DFT results

crystal, symmetry, case, theory, remark, E_f [eV]
AlGa2B2As5, R3m, "Vac_{As}^{0} defect (next to 3 Al and 1 Ga), 30-atom cell, chemical potentials of the pure elements", HSE06, doubtful: it includes the strain energy of another functional's geometry, 3.08
calcium platinum zinc phosphide (Ca2Pt7ZnP3), I-4m2, "Vac_{Pt}^{0} defect (site 1 of 4), 26-atom cell, chemical potentials of the pure elements", r²SCAN, -, 1.47
SnGe3Si10, Cm, "Vac_{Ge}^{0} defect (site 1 of 3), 28-atom cell, chemical potentials of the pure elements", PET-MAD-S 1.6 (machine-learned potential), -, 3.74
ordered Mg0.25Zn0.75Se0.75Te0.25, Amm2, "Vac_{Mg}^{0} defect, 32-atom cell, chemical potentials of the pure elements", PET-MAD-S 1.6 (machine-learned potential), -, 4.34
GdOs2, P63/mmc, "neutral Gd vacancy, 36-atom cell, Gd-rich", PBEsol, -, 3.92
intermetallic Zr3Pd12In, P4/mmm, "Vac_{Zr}^{0} defect (site 1 of 2), 32-atom cell, chemical potentials of the pure elements", PET-MAD-S 1.6 (machine-learned potential), -, 3.60
RbBrCl2, R-3m, "Br_{Cl}^{0} defect, 48-atom cell, chemical potentials of the pure elements", SevenNet-l3i5 (machine-learned potential), -, 0.21
RbNaCuP, P21/m, "neutral P vacancy, 32-atom cell, from the pure elements", r2SCAN+D3(BJ)-ATM, doubtful: it includes the strain energy of another functional's geometry, 3.74
intermetallic SrMg4Pd2, P4_2/mnm, "Vac_{Pd}^{0} defect, 28-atom cell, chemical potentials of the pure elements", r²SCAN, -, 1.88
niobium titanium oxide (NbTi3O8), Pmm2, "Vac_{Ti}^{0} defect (site 2 of 3), 24-atom cell, chemical potentials of the pure elements", OFR2, doubtful: it includes the strain energy of another functional's geometry, 11.05
YZr5N6, C2/m, "neutral Zr vacancy (site 3 of 3), 36-atom cell, from the pure elements", MACE-MPA-0 (machine-learned potential), -, 3.12
intermetallic HfMnIr2, Pmmm, "Vac_{Hf}^{0} defect, 32-atom cell, chemical potentials of the pure elements", MACE-MPA-0 (machine-learned potential), -, 4.27
potassium thallium sulfide (KTlS), P2_1/m, "K_{Tl}^{0} defect, 36-atom cell, chemical potentials of the pure elements", LDA, doubtful: it includes the strain energy of another functional's geometry, -1.16
Mg2Sc3Ag, P4/mmm, "neutral H interstitial, 24-atom cell, from the pure elements", HSE06, doubtful: it includes the strain energy of another functional's geometry, -0.37
tantalum niobium tungsten silicide (Ta2NbWSi8), P2/m, "Nb_{Ta}^{0} defect (site 1 of 2), 24-atom cell, chemical potentials of the pure elements", MACE-MPA-0 (machine-learned potential), -, -0.20
cerium cobalt boride (CeCo3B2), P6/mmm, "Co_{B}^{0} defect, 36-atom cell, chemical potentials of the pure elements", HSE06, doubtful: it includes the strain energy of another functional's geometry, 2.58
Ti3FeAl3Si2, P31m, "neutral Si vacancy, 27-atom cell, from the pure elements", MACE-MPA-0 (machine-learned potential), -, 2.22
hafnium gallium nitride (Hf5Ga2N3), R-3m, "Hf_{i}^{0} defect, 40-atom cell, chemical potentials of the pure elements", GAM, doubtful: it includes the strain energy of another functional's geometry, 3.15
intermetallic Hf2Cu3Ga, Fmmm, "Vac_{Ga}^{0} defect, 36-atom cell, chemical potentials of the pure elements", PET-OMat-S (machine-learned potential), -, 1.92
intermetallic TiRhCu4, F-43m, "Vac_{Rh}^{0} defect, 24-atom cell, chemical potentials of the pure elements", r²SCAN, -, 2.58
AcOH, R-3m, "Vac_{Ac}^{0} defect, 24-atom cell, chemical potentials of the pure elements", PBEsol, -, 11.42
barium rhodium germanide (Ba2Rh5Ge4), Fmmm, "N_{i}^{0} defect, 33-atom cell, chemical potentials of the pure elements", BEEF-vdW, doubtful: it includes the strain energy of another functional's geometry, 0.73
intermetallic ZrIrGa5, P4/mmm, "Vac_{Ir}^{0} defect, 28-atom cell, chemical potentials of the pure elements", r²SCAN, -, 2.02
ordered In0.875Al0.125P0.875As0.125, Pm, "Vac_{P}^{0} defect (site 6 of 7), 32-atom cell, chemical potentials of the pure elements", r²SCAN, -, 2.83